{"formula": "triclinic C4H4TlI3N2", "sg": "#2", "xc": "rVV10", "remark": "doubtful", "mean electron effective mass [m_e]": 1.50}